[r²SCAN] Ni2Zn2Ge in P-3m1: computed energy band gap = 0.00 eV
[WC] Cd2Ge in Fm-3m: ΔH_f = 0.12 eV per atom
[HSE06] IrCo7 in Fm-3m: near-Fermi-level density of states (DOS, window half-width ≈ 0.2 eV) = 0.213 states/eV per atom, spin polarisation near the Fermi level = -37.25 %, arithmetic mean of the Voigt and Reuss shear moduli = 96.33 GPa, E_VRH = 242.3 GPa, C11 = 234.2 GPa, C12 = 132.7 GPa
[PET-MAD-S 1.6 (machine-learned potential)] W2TiSiC4 in P3m1: ΔH_f = 0.10 eV per atom
[rVV10] TiSTe in P-6m2, pressurized to 4.5 GPa: computed energy band gap = 0.00 eV
[HISS] Pb5Si2C in P3m1 (remark: doubtful): near-Fermi-level density of states (DOS, window half-width ≈ 0.2 eV) = 0.276 states/eV per atom
[PBEsol] Mn6N in P-31m, under biaxial strain of -0.8% in the (0001) plane: lowest optical phonon frequency at Γ (imaginary shown as negative) = 191.1 cm⁻¹
[HSE12s] NSe in C2/c: computed minimum direct band gap = 2.774 eV
[HSE06] CdIn2GeO6 in R-3, lattice fixed to that of CdIn2SnO6: computed energy band gap = 1.93 eV
[HSEsol] CdHg2SeTe2 in I-4m2: computed minimum direct band gap = 0.205 eV
[r2SCAN+D3(BJ)] YTiBr2Cl4 in P1: Γ-point frequency of the computational cell's topmost phonon branch = 313.6 cm⁻¹, maximum local spin moment = 0.865 Bohr magnetons, ΔH_mix relative to YBrCl2 (P1) and TiBrCl2 (P1) = 11.40 meV atom⁻¹
[PBEsol] ScZrNi2 in Fm-3m, lattice fixed to that of ScZrRu2: mean nearest-neighbour distance = 2.769 Å, mean distance between the nickel site and the 8 closest atoms = 2.769 Å
[OFR2] SrPbFeTaO6 in F-43m (remark: not the ground state): ΔH_f = -2.28 eV per atom
[r²SCAN] Ti3TaNb2Mo3Al3 in Cmm2: V/N = 16.4 Å³ per atom
[BEEF-vdW] NiLi in Pm-3m: V/N = 11.5 Å³ per atom
[HSE06+D3(BJ)] K2ThBr6 in P-31m, +1% uniaxial strain along [11-20] (remark: doubtful: the k-points may have missed a band edge, or a crossing of bands): computed energy band gap = 5.57 eV
[HSE06] Zr4GaO2S in P-6m2: near-Fermi-level density of states (DOS, window half-width ≈ 0.2 eV) = 0.333 states/eV per atom
[PBEsol] ordered Al0.8Ga0.2P0.8As0.2 in Imm2 (remark: doubtful): electron effective mass m* = 0.33 m0
[r²SCAN] In3Ga2As4Sb in R3m, at 3 GPa: V/N = 26.2 Å³ per atom
[PET-OMat-S (machine-learned potential)] ordered Mg0.5Cd0.25Zn0.25O in R-3m: arithmetic mean of the Voigt and Reuss shear moduli = 71.07 GPa, E_VRH = 183.5 GPa, C11 = 258.4 GPa, C12 = 99.17 GPa, C13 = 81.56 GPa, C33 = 275.1 GPa
[MACE-MPA-0 (machine-learned potential)] CsAlS2 in C2/c: V/N = 32.3 Å³ per atom
[r²SCAN] CsCaLaBr6 in P312: a-axis lattice constant = 7.649 Å, c lattice constant = 7.838 Å, density ρ = 3.308 g cm⁻³, mean nearest-neighbour distance = 2.992 Å
[HSE06+BSE] yttrium niobate in P2/c: exciton binding energy (lowest direct state) = 1.081 eV, excitation energy of the lowest-lying bright excitonic state = 4.775 eV, n(589 nm) with excitonic effects = 2.240
[HSE06] Na2HfCl4Br2 in I4/m: computed minimum direct band gap = 4.878 eV
[PET-OMat-S (machine-learned potential)] ordered SnSe0.2Te0.8 in C2/m: ΔH_f = -0.32 eV per atom
[PBEsol] ordered In0.5Al0.5P0.5As0.5 in R3m, +1% (0001) biaxial strain, out-of-plane dimension fixed: E(ε) − E(0) = 2.454 meV atom⁻¹, average in-plane normal stress (+ tensile, − compressive) = 1.625 GPa
[PBEsol] B2 TiCo in Pm-3m, +3% (110) biaxial strain, out-of-plane dimension fixed: magnetic moment = 0.43 μ_B/atom
[vdW-DF3-opt1] hexagonal close-packed aluminum, -1.6% uniaxial deformation along [0001] (remark: doubtful): E(ε) − E(0) = 1.114 meV atom⁻¹
[PBEsol+D4] K2CaH3F in Immm, under biaxial strain of -1% in the (001) plane: E(ε) − E(0) = 0.888 meV atom⁻¹, average in-plane normal stress (+ tensile, − compressive) = -0.778 GPa
[r²SCAN] TaRhCo4 in F-43m: near-Fermi-level density of states (DOS, window half-width ≈ 0.2 eV) = 1.034 states/eV per atom, spin polarisation near the Fermi level = -56.01 %, maximum local spin moment = 1.880 Bohr magnetons
[r2SCAN+D3(BJ)] SbN9 in R-3, pressurized to 4 GPa: lowest optical phonon frequency at Γ (imaginary shown as negative) = 79.13 cm⁻¹
[PET-OMAD-S (machine-learned potential)] ScBiS3 in R3c, -0.8% uniaxial strain along [1-100]: V/N = 23.3 Å³ per atom